Calculated properties

r2SCAN+rVV10 gives an isolated Au adatom on Cu(100) under 1.5% biaxial compressive strain a distance to the nearest Cu atom (at the easiest hop's saddle) of 2.44 Å, a height above the clean surface's outermost atom (at the easiest hop's saddle) of 2.05 Å, a Bader charge (at the easiest hop's saddle) of -0.36 e and a magnitude of its Hirshfeld spin moment (at the easiest hop's saddle) of 0.00 μB.